First-principles data

| Formula | Space group | System | Functional | Remark | Result |
|---|---|---|---|---|---|
| HfO2 | Pca2_1 | vacancy–Mg defect pair (VO–MgHf), charge -1, spin 1/2, on the O site with 3 Hf at a mean 2.10 Å, about C1 symmetry, nucleus: Hf with 7 O at 2.04 to 2.27 Å, 3.52 Å from the atom with the most spin | DD-PBE0 on HSE06 geometries | the electron may be partly the host's own | net spin within the atom's Voronoi cell 0.007 electrons |
| single Cd atom on Se-deficient freestanding monolayer 1H-WSe2, two neighbouring Se atoms removed from the top surface | - | at the first-order saddle point of the penetration path | r2SCAN+rVV10 | - | sheet distortion energy (E_dist) 5.78 eV |
| bare CoSi2(111), ending in a Si-Co-Si trilayer | - | ordered monolayer of the phosphonic acid C18H39O3P (R-PO(OH)2 → RPO3H* + ½ H2, R = octadecyl) | rev-vdW-DF2 | this kind of calculation missed its lab check; at one density or more, a proton has passed between the heads, so the equation gives their average form; at one density or more, includes a rearrangement of the surface | optimal packing density in terms of energy per molecule, comparing 3.28 and 4.1 4.10 molecules/nm² |
| amorphous ternary oxide containing indium and zinc in a mole ratio of 1 to 5 | - | Zn atom (neighbours O at 1.98, 1.99 and 2.01 Å; H at 1.66 Å; nearest metal Zn at 2.69 Å; 1.66 Å from the defect) at an O vacancy holding two H (charge +2; as one H on metal and a hydroxyl; the missing O was bonded to 4 Zn; nearest metals Zn at 1.9 Å, Zn at 2.0 Å, Zn at 2.2 Å, Zn at 2.4 Å and Zn at 2.7 Å) | r2SCAN ΔSCF | not checked against measurements; a learned potential made the glass; without the cell's charged background, about 0.2 eV higher per unit of positive charge | ΔEB(Zn 2p) with respect to the pristine-film Zn average 0.36 eV |
| decomposition of adsorbed BHN(C(CH3)(NCH3))(CH3) to adsorbed N,N'-dimethylacetamidinate and adsorbed BH over Ru(10-11) | - | Me-amd: N,N'-dimethylacetamidinate | harmonic transition-state theory on optB88-vdW//rev-vdW-DF2 | the same calculation in rev-vdW-DF2 missed its lab check on barriers | log10 kf(200 °C) in s⁻¹ 3.7; log10 kf(300 °C) in s⁻¹ 5.6; log10 kf(400 °C) in s⁻¹ 6.9; common logarithm of the rate constant of the back reaction in s⁻¹ per site, at 300 °C and unit coverages 3.9 |
| rutile (TiO2) | - | Ti-site Rh (RhTi), charge 0, spin 1/2, about C2h symmetry, nucleus: Ti with 6 O at 1.92 to 1.99 Å, 3.58 Å from the atom with the most spin, mean of 4 alike | hybrid DFT (HSE06) | hardly checked against measurements for such a metal | ⁴⁷Ti hyperfine matrix eigenvalue with the smallest absolute value 0.56 MHz; ⁴⁷Ti principal hyperfine coupling constant (intermediate in magnitude) 0.68 MHz; ⁴⁷Ti hyperfine matrix eigenvalue with the largest absolute value 0.73 MHz; core contribution to A_iso(⁴⁷Ti) -0.04 MHz |
| ordered Mg0.75Cd0.25Te | P-43m | Te-site Si (SiTe), ordered alloy | r2SCAN+rVV10 | the spin is unsure | Si local moment for q = -1 (PAW sphere) 0.21 μ_B |
| diffusion of the interstitial B in bulk C11b MoSi2 | - | - | RPBE | not checked against measurements | migration barrier Em 1.80 eV |
| gaseous Se(OH) | - | name: hydroxoselenium | binary-encounter-Bethe (BEB) theory on G0W0 levels//ωB97X-D3(BJ) | not checked against measurements | rate coefficient for ionization by electron impact (Maxwell–Boltzmann distribution, k_BT_e = 2 eV) 2.9e-16 m³/s; rate coefficient for ionization by electron impact (Maxwell–Boltzmann distribution, k_BT_e = 3 eV) 2e-15 m³/s; rate coefficient for ionization by electron impact (Maxwell–Boltzmann distribution, k_BT_e = 5 eV) 1.1e-14 m³/s; rate coefficient for ionization by electron impact (Maxwell–Boltzmann distribution, k_BT_e = 10 eV) 4.9e-14 m³/s |
| polar Pca2_1 Hf0.5Zr0.5O2(001) slab between the O faces of two RuO2(100) electrodes shorted together | - | 8 cation planes thick, ordered alloy, rutile RuO2 strained to fit the film, abrupt single-domain model, polarization counted from cubic fluorite, with 1/2 O removed and 1/2 N added for each outermost cation at its top interface | LDA on r2SCAN+rVV10 geometries | not checked against measurements; an electrode reconstructed; sensitive to spin; such voltages were far off in lab checks, mostly with the wrong sign | Vbi at D = 0 (top electron barrier minus bottom) -0.67 V |
| zinc-blende AlAs | F-43m | interstitial Au, in the lowest form on its migration path | DFT (PBEsol) | a rival form or path lies close; not checked against measurements | ΔV_rel (q = +1, EF = EV) 18.2 Å^3; relaxation volume for q = +1, EF at the CBM 14.4 Å^3 |
| In2O3 in the amorphous state | - | In atom (bonded to 5 O; 3.99 Å from the defect) at an O vacancy with one H 2.5 Å away (charge -1; as H on metal; the missing O was bonded to 3 In; the metals nearest to the vacant site are In at 1.7 Å, In at 2.0 Å, In at 2.5 Å, In at 3.3 Å and In at 4.0 Å) | DFT (r2SCAN) | not checked against measurements; a learned potential made the glass; it may ionize in a larger cell; metals trap two of the electrons, and in HSE06 such forms are almost never as stable as charge +1; without the cell's charged background, about 0.2 eV higher per unit of positive charge; with the core hole its sign may differ | In 1s XPS binding energy shift (initial-state approximation) referenced to the mean of all In sites in the defect-free film -0.26 eV; initial-state indium 1s core-electron binding energy minus that of the same atom without the defect -0.03 eV |
| monoclinic ZrO2 | P21/c | Hf on Zr's site next to La on Zr's site, charge 0, spin 1/2, about C1 symmetry | DD-PBE0 on HSE06 geometries | a lower, rearranged state exists | N↑ − N↓ summed over all Hf atoms -0.01 electrons; N↑ − N↓ summed over all La atoms 0.02 electrons; N↑ − N↓ summed over all O atoms 1.01 electrons; N↑ − N↓ summed over all Zr atoms -0.01 electrons |
| C | Fd-3m | Te on C's site, charge +1, 1 unpaired electron, no free-carrier scattering, 1e20 defects/cm³ | HSE06 (partly with r2SCAN force constants) + T-matrix and Boltzmann transport | the same calculation in r2SCAN missed its lab check on dopants that give free carriers; leaves out scattering by the defect's spin or reorientation; from a small supercell, whose images affect the defect strongly | average rate of phonon scattering by defects at 4 THz 580 ns⁻¹; average rate of phonon scattering by defects at 6 THz 500 ns⁻¹; average rate of phonon scattering by defects at 8 THz 180 ns⁻¹; average rate of phonon scattering by defects at 12 THz 130 ns⁻¹; average rate of phonon scattering by defects at 16 THz 170 ns⁻¹; average rate of phonon scattering by defects at 24 THz 140 ns⁻¹ |
| corundum (Al2O3) | - | Ru interstitial (Ru_i), charge +3, spin 1/2, about C1 symmetry, nucleus: Al with 6 O at 1.85 to 1.99 Å, 3.37 Å from the atom with the most spin, the lower in isotropic coupling's size of 2 such | PBEsol on HSE06 geometries | - | quadrupole coupling constant CQ(²⁷Al) 1.41 MHz; net spin within the atom's Voronoi cell 0.004 electrons |
| Ga on Ni's site in amorphous Ni55W45 | - | mean over sites | PBEsol on r2SCAN geometries | not checked against measurements; a learned potential made the glass | formation energy of the substitutional atom, bulk Ga and Ni references -0.28 eV |
| (111) surface of germanium with every outermost atom terminated by a single hydrogen atom | - | etch step (*Ge)GeH2Cl → *GeH + GeHCl(g) (GeHCl leaving), lateral cell size: 1.25 nm² | HSE06-D3(BJ)//r2SCAN+rVV10 with a ωB97M-V cluster correction | r2SCAN+rVV10 missed its lab check on barriers; the products lie above the transition state; the saddle covers only part of the step | energy barrier 1.69 eV; overall Ea (max. rise from any state to a later one, incl. desorption) 1.72 eV |
| α-cristobalite SiO2(101) with 4.9 NH2 per nm² | - | Cl atom (no bond to the surface; accepting 3 H bonds from N) of reacted HCl (split into Cl (with no bond to the surface) and H (on N)), coverage 0.61 per nm² | r2SCAN ΔSCF on r2SCAN+rVV10 geometries | not checked against measurements; one of several forms of this termination; the surface is metastable, as it has a lower form; other products may be lower | Cl 2p3/2 binding energy shift relative to Cl bonded to H in gas-phase HCl -6.05 eV; ΔBE_initial(Cl 2p3/2) vs. Cl bonded to H in HCl(g) -4.07 eV; final-state contribution to the Cl 2p3/2 core-level shift relative to Cl bonded to H in gas-phase HCl -1.98 eV |
| SiClI(ads) → SiCl(ads) + I(ads) on Ti5Si3(0001) with mixed Si/Ti termination | - | - | r2SCAN+rVV10//rev-vdW-DF2 | the same calculation in rev-vdW-DF2 missed its lab check; run without spin, with rev-vdW-DF2's change with spin added; the program warned about an electronic state; further bonds break past the saddle | activation barrier relative to the adsorbed reactant 1.12 eV |
| TiAlN2 | I41/amd | interstitial Pd, an ordered alloy | DFT (r2SCAN) | not checked against measurements | solution energy of Pd relative to bulk Pd 9.15 eV |
| a bilayer of ZrSSe (S-Zr-Se from the bottom) on SnSe2 midway between AbC AbC and AbC BcA stacking | - | sites lettered from the bottom, anions in capitals, strained to a common lattice | HSE06-D3(BJ) on r2SCAN+rVV10 geometries | not checked against measurements | potential step (top vacuum minus bottom vacuum) -70.3 mV |
| wurtzite AlN | P6_3mc | Hf–C defect pair (HfAl–CN), charge -1, spin 1/2, about Cs symmetry, nucleus: N with 4 Al at 1.85 to 1.91 Å, 3.6 Å from the atom with the most spin | r2SCAN on HSE06 geometries | in a test radical the isotropic part was over 25% off the all-electron value | a_iso(¹⁴N) 41.8 MHz; dipolar hyperfine coupling T of ¹⁴N (A∥ = A_iso + 2T) 2.48 MHz |
| clean InSb(110) | - | neutral P atom on Sb's site, 1.80 nm² cell | RPBE//r2SCAN+rVV10 | r2SCAN+rVV10 missed its lab check | E_seg (layer 6 → top layer), negative if favorable 0.24 eV; energy change on moving the atom from the sixth layer to the second layer -0.02 eV; segregation energy from the 6th to the 3rd atomic layer, negative if favorable 0.08 eV; E(layer 4) − E(layer 6) -0.01 eV |
| HfN | Fm-3m | diffusion of interstitial Ar, in its equilibrium configuration Ar kicks out a host N atom and occupies its site | r2SCAN+rVV10 on rescaled r2SCAN geometries | not checked against measurements; the small cell strains the interstitial, raising its energy; the small cell strains the saddle, raising its energy | activation barrier for 3D migration neglecting zero-point vibrational energy 2.16 eV; 3D diffusion barrier with r2SCAN zero-point correction 2.14 eV |